| Compound | Space group | System | Functional | Remark | Result |
|---|---|---|---|---|---|
| Mo at the Ir(111)/3C-SiC(111) coincidence interface with Si-terminated SiC | - | A = 0.77 nm² per solute, coincidence lattice of 4:3 surface meshes, azimuthal rotation 30°, SiC strained by 1.9% and 1.9% | r2SCAN meta-GGA | not checked against measurements; an idealized interface, with no sites tried inside the SiC; the conductor would break within itself first | free-surface segregation energy in iridium, solute on the Ir fracture surface, referenced to a bulk substitutional site (negative if bound) -0.35 eV |
| quartz (silica) | P3_221 | nearest-neighbor Sn_Si–H_i pair, lowest formation energy configuration for each q | HSE06 hybrid DFT | depends on the cell's size; not checked against measurements | dε(0/-1)/dP, referenced to the VBM 87 meV/GPa; d[EC − ε(0/-1)]/dP 18 meV/GPa |
| CO2 adsorbed on the Ir(211) surface precovered with 9.1 × 10^14 O atoms/cm² | - | 1.09 nm² surface supercell | rev-vdW-DF2 | the layer has a lower arrangement that the search missed; the search may have missed a lower arrangement of the layer | adsorbate O–C bond length 1.17 Å |
| alpha-quartz germanium dioxide | P3_121 | point defect Hf_Ge, charge +1, spin 1/2, about C1 symmetry, nucleus: Ge with 4 O at 1.72 to 1.74 Å, 4.33 Å from the atom with the most spin | DD-PBE0 on HSE06 geometries | - | net unpaired spin inside the atomic Voronoi polyhedron 0.000 electrons |
| hydrogen interstitial (H_i) in a-In-Ga-Zn-O with In:Ga:Zn = 1:2:1 | - | sample #2, 171 atoms | DD-PBE0 + transition-state theory with r2SCAN prefactors | a learned potential made the glass; the activation energy is too high, to judge by measurements | log10 diffusion coefficient (cm²/s) of the defect with charge +1 at T = 100 °C -18.5; log10 diffusion coefficient (cm²/s) of the defect with charge +1 at T = 200 °C -15.1; log10 diffusion coefficient (cm²/s) of the defect with charge +1 at T = 300 °C -12.9; log10 diffusion coefficient (cm²/s) of the defect with charge +1 at T = 400 °C -11.4 |
| rutile (titanium dioxide) | - | nearest-neighbor F_O–F_O pair, charge 0, spin 1, about C2 symmetry, nucleus: O with 3 Ti at 1.87 to 2.03 Å, 2.03 Å from the atom with the most spin, mean of 2 alike | PBEsol on HSE06 geometries | the sign means little, as η is near 1 | ¹⁷O quadrupolar coupling constant CQ 0.93 MHz |
| BP | F-43m | antiphase boundary on (112), cell with two inequivalent boundaries, repeated every 30 Å | TASK on r2SCAN geometries | not checked against measurements | calculated band gap of the unfaulted crystal 1.479 eV |
| amorphous In-Ga-Zn oxide (In:Ga:Zn = 3:2:1) | - | Ga atom (bonded to 4 O; 2.57 Å from the defect) at interstitial H (charge +1; as a hydroxyl; nearest metals Ga at 2.4 Å, Ga at 2.6 Å, Ga at 2.6 Å, In at 2.6 Å and In at 2.9 Å) | r2SCAN meta-GGA | such values missed their lab check; a learned potential made the glass | ⁷¹Ga QCC (C_Q) -20.3 MHz; electric-field-gradient (EFG) asymmetry η 0.45 |
| V_O near the GeO2/Ge(001) interface | - | 0.6 Å into the amorphous GeO2 from interface 1, total charge 0, reaction: among the atoms of Ge-Ge + NH3, a step that breaks N-H and forms Ge-H | r2SCAN meta-GGA | one path at one site in one model; a more direct path may be much lower; an end point may not be fully relaxed; not checked against measurements | saddle-point energy relative to the neutral site and NH3 at infinite separation -0.23 eV |
| hydroxylated α-Al2O3(0001) surface with 15.3 bridging OH groups per nm² | - | band of the symmetric Al-O stretch of O bonded to three Al (mixed with the rock of CH3 bonded to Al; one mode per cell) at the reacting site after the step O-SiMe3* + AlMe3 → O-AlMe2* + SiMe4 (earlier: SiMe3(NMe2) binds at O-H and loses NMe2 as HNMe2), 1.4 nm² supercell | r2SCAN+rVV10 | such values missed their lab check in r2SCAN+rVV10; the product may have lower forms; less sure, as it couples to atoms that were held | harmonic frequency ω 618 1/cm |
| clean Cu(111) surface | - | surface Cu atom (bonded to H and 9 Cu, and to Si of the adsorbate; 0.1 Å above the adsorbate-free surface's top heavy atom; one of 2 alike) beside intact adsorbed (di-sec-butylamino)silane, adsorbed at a surface density of 1.14 × 10¹⁴ per cm² | PBEsol ΔSCF on r2SCAN+rVV10 geometries | its lab check passed, but had no case like this | Cu 2p3/2 core-level binding energy (CLBE, Fermi-level reference, aligned to one measured peak) 933.33 eV; Cu 2p3/2 core-level shift with respect to the substrate line 0.52 eV |
| beta-silicon carbide | - | point defect Cu_Si, 3C polytype, charge -2, spin 1/2, about C1 symmetry, nucleus: C with 4 Si at 1.87 to 1.91 Å, 4.76 Å from the atom with the most spin, the higher in isotropic coupling's size of 2 such | r2SCAN on HSE06 geometries | - | net unpaired spin inside the atomic Voronoi polyhedron 0.020 electrons |
| Si_C near the 4H-SiC(11-20)/SiO2 interface | - | distance to interface 1: 2.0 Å, within 4H-SiC, site coordination: 4 Si | HSE06 hybrid DFT | one site in one model; shallow levels aren't counted; includes a wider rearrangement of the stack | equilibrium defect charge at EF − EV = 0, referenced to the 4H-SiC valence band 2 e; equilibrium charge state at EF = EC in 4H-SiC 0.00 e |
| an O vacancy near the interface of orthorhombic HfO2(100) on amorphous SiO2 | - | 5.8 Å into the orthorhombic HfO2 from interface 1, at a site bonded to 3 Hf | HSE06 hybrid DFT | one site in one model; this method missed its lab check | vertical level for charge 0 → -1 above the VBM of orthorhombic HfO2 6.12 eV; lattice relaxation energy following the vertical 0 → -1 transition 0.80 eV; vertical level for charge -1 → 0 above the VBM of orthorhombic HfO2 4.40 eV; lattice relaxation energy following the vertical -1 → 0 transition 0.92 eV; 1D configuration coordinate offset ΔQ, charge states 0/-1 3.1 amu^½ Å |
| tetragonal GaAlSb2 | P-4m2 | point defect Er_Al, ordered alloy | HSE06 hybrid DFT | - | nearest-neighbour Er–Sb distance, charge state 0 2.92 Å; off-center displacement of Er (charge state 0) 0.03 Å |
| cubic diamond (carbon) | - | point defect O_C, μ_tot(q = -1) = 1 μB, μ_tot(q = -2) = 0 μB | r2SCAN meta-GGA | one charge would lose its carrier to a band; such barriers missed their lab check, and real ones can be far lower | Eb,n (classical, CC diagram, q = -1 before capture) 0.42 eV; Eb (Marcus), electron capture, q = -1 0.35 eV |
| hydroxylated bixbyite Y2O3(111), with 3.1 bridging OH per nm² | - | surface Y atom (bonded to 5 O; 1.6 Å below the adsorbate-free surface's top heavy atom; one of 2 alike) beside the adsorbed product of the step O-H* + AlMe3 → O-AlMe2* + CH4, coverage 0.52 per nm² | HSE06 ΔSCF on r2SCAN+rVV10 geometries | its lab check passed, but had no case like this; its calibration, in a metal, may not carry over; the product may have lower forms; less sure for a transition metal in a compound | BE(Y 3d5/2) relative to E_vac of the surface prior to adsorption (single-line experimental calibration) 160.26 eV |
| MgZnSe2 | P-4m2 | interstitial Ni, an ordered alloy | r2SCAN+rVV10 with HSE06 band edges | a lower state may be missing; a further charge may be stable | q_max (stable charge states) 2 e; lowest thermodynamically stable charge state 0.00 e |
| reaction Al(CH3)2ClF* + RuF4* → Ru(CH3)F4* + Al(CH3)ClF* on the Al/Ru-terminated RuAl(110) surface | - | - | harmonic transition-state theory on RPBE//rev-vdW-DF2 | an adsorbate has partly split; only an estimate, as no saddle converged; further bonds break past the saddle | base-10 logarithm of the per-site forward rate constant in s⁻¹ at 200 °C and unit coverages 4.5; base-10 logarithm of the per-site forward rate constant in s⁻¹ at 300 °C and unit coverages 6.1; base-10 logarithm of the per-site forward rate constant in s⁻¹ at 400 °C and unit coverages 7.2 |
| Ga-doped monoclinic ZrO2 (P21/c) with Ga on 12.5% of cation sites and charge-compensating vacancies on 3.12% of O sites | - | in-plane lattice fixed to the polar phase's (111) plane at 0% biaxial strain, most stable orientation of this phase, one Zr28Ga4O62 special quasirandom structure | DFT (PBEsol) | not checked against measurements; the polar phase is strongly distorted; the monoclinic phase is strongly distorted | energy relative to the polar orthorhombic Pca2_1 film 24.0 meV per formula unit |
| HfZrO4 (HZO) | Pc | nearest-neighbor C_O–La_Hf pair, polar orthorhombic phase, Hf and Zr in alternate (001) planes, charge -1, at a 4-fold site of O, C1 symmetry, local vibrational mode: the only one, an asymmetric Zr-C-Hf stretch | r2SCAN meta-GGA | - | mode kinetic energy fraction on the defect C 0.85 |
| adsorbed Mo atom on the Si-terminated (110) surface of Mo3Si carrying 5.9 preadsorbed Si per nm² | - | 1.35 nm² surface supercell | rev-vdW-DF2 | this method missed its lab check on clean surfaces; the surface itself rearranges | formation energy against Mo(s) 0.62 eV; adsorption energy difference from the bare surface (positive if weaker) -0.57 eV |
| m-hafnium oxide | - | nearest-neighbor La_Hf–Ta_Hf pair, charge -1, spin 1/2, about C1 symmetry, nucleus: O with 1 Hf at 2.01 Å, 1 Ta at 2.02 Å and 1 La at 2.40 Å, 2.02 Å from the atom with the most spin | DD-PBE0 on HSE06 geometries | - | ¹⁷O Fermi contact term 4.51 MHz; A_dip(¹⁷O) (A∥ = A_iso + 2A_dip) -3.74 MHz; ¹⁷O quadrupolar coupling constant CQ -2.16 MHz; net unpaired spin inside the atomic Voronoi polyhedron 0.040 electrons |
| initial complex of RhF6 with In(CH3)3 on the gas-phase ligand-exchange pathway to Rh(CH3)F5 + In(CH3)2F | - | multiplicity = 4 | ωB97X-D3(BJ) | - | α minus β electron population on the first reactant's atoms 1.05 |
| zinc-blende GaAs | F-43m | interstitial Pt, charge +1, spin 1/2, about C1 symmetry, nucleus: Ga with 3 As at 2.40 to 2.57 Å and 1 Pt at 2.43 Å, 3.0 Å from the atom with the most spin | HSE06 hybrid DFT | the isotropic part lacks core polarization | smallest-magnitude principal value of the ⁶⁹Ga hyperfine tensor 35.2 MHz; ⁶⁹Ga principal hyperfine coupling constant (second largest in magnitude) 43.8 MHz; principal value of A(⁶⁹Ga) with the greatest magnitude 58.6 MHz |
| CaF2(111) | - | reaction Ca(TMEDA)* + 2 F* → Ca vacancy + CaF2(TMEDA)(g) (TMEDA = tetramethylethylenediamine) at a top Ca atom (originally bonded to 7 F), surface unit cell of 1.52 nm² | ωB97M-V//r2SCAN+rVV10 | not checked against measurements | etch product desorption energy 5.90 eV |
| wurtzite gallium nitride | - | nearest-neighbor Ge_Ga–Va_N pair, μ_tot(q = +2) = 0 μB, μ_tot(q = +1) = 1 μB, q = +1 in a metastable atomic configuration | HSE06 + one-dimensional multiphonon theory | the pair isn't bound at some charges; such values missed their lab check badly, and real capture can be far faster | σp (direct multiphonon, 300 K, q = +1) 1.2e-24 cm²; σp (direct multiphonon, 450 K, q = +1) 3.6e-23 cm²; direct multiphonon rate coefficient for hole capture at T = 300 K into the defect with initial charge q = +1 1.2e-17 cm³/s |
| PH3 on clean Ru(10-10) | - | undissociated, 1.09 molecules/nm² | RPBE | the same calculation in r2SCAN+rVV10 missed its lab check; at best metastable, as a reacted form is lower in r2SCAN+rVV10 | adsorption energy, defined as E(adsorbate/surface) − E(surface) − E(free adsorbate) -1.20 eV |
| third transition state for cleavage of the Ti-O bond of Ti(OH)3-OTi(OH)3, a cluster model of TiO2, by HF2⁻ in the presence of NH4⁺ in aqueous solution | - | 3 further explicit waters, etchant at 1 mol/L, its parts already together, a path on which the metal first binds the new group; at this point: H transfer | ωB97M-V/SMD//B3LYP-D4 | - | Ti–O(leaving group) Wiberg bond index 0.63; IAO partial charge of the central Ti 1.48 e; q_IAO(leaving O) -0.85 e |
| InCl2(H2O)–OIn(OH)2(H2O) in an aqueous environment | - | initial state, bond at the dash not yet attacked | B3LYP-D4/C-PCM | - | In(central)–O(leaving) bond length 2.118 Å |
| amorphous Al2SiO5 | - | reaction Si-O + H2 → Si-H + H-O of one molecule with one Si-O bond, at one 1.57 Å bond picked for a low transition state, with the attacked Si bonded to 4 O, and the leaving O to 1 Si and 1 Al at an angle of 147° to the bond | transition-state theory on r2SCAN+rVV10 | not checked against measurements; a learned potential made the glass; other bonds change too; the highest of 2 saddles; rough, as the saddle's unstable mode wasn't resolved; the attacked bond doesn't fully break; no tunnelling or back reaction | base-10 logarithm of the ZPE-inclusive rate prefactor in s⁻¹ at 25 °C 12.0; base-10 logarithm of the ZPE-inclusive rate prefactor in s⁻¹ at 400 °C 12.0; base-10 logarithm of the ZPE-inclusive rate prefactor in s⁻¹ at 900 °C 11.8 |
| elementary step CHNH2* → CHNH* + H* on the Al/Cu-terminated η2-CuAl(001) surface, with cell axes ordered b < c < a | - | - | harmonic transition-state theory on r2SCAN+rVV10//rev-vdW-DF2 | the same calculation in rev-vdW-DF2 missed its lab check on barriers | log10 of the forward rate coefficient in s⁻¹ at 200 °C 3.6; log10 of the forward rate coefficient in s⁻¹ at 300 °C 5.3; log10 of the forward rate coefficient in s⁻¹ at 400 °C 6.5; log10 of the reverse rate coefficient in s⁻¹ per surface site at 300 °C, for unit coverages of the reacting species 2.0 |